First-principles data

Calculations on Ca2Rh3Cd (space group R-3m) (on the lattice of Ca2Rh3Zn) with PET-OMat-S (machine-learned potential) (remark: without LO-TO splitting) yield a top zone-centre optical mode of 303 cm⁻¹.

Calculations on F2 Xe1 (space group I4/mmm, no. 139) (at 6 GPa) with rVV10 (remark: without LO-TO splitting) yield a top zone-centre optical mode of 470 cm⁻¹.